First-principles data

r2SCAN run on MnAl2VSe5 [P3m1, trigonal] finished: E_f = -0.98 eV atom⁻¹
r2SCAN run on Fe2MnSi [Fm-3m] finished: crystal density = 7.49 g/cc, energy relative to competing phases = 85 meV atom⁻¹, cohesion energy = 4.49 eV atom⁻¹, DOS at the Fermi level = 0.58 per eV per atom